DFT results

[r²SCAN+rVV10] Na2BiGaBr6 in R3: volume per atom = 31.7 Å3/atom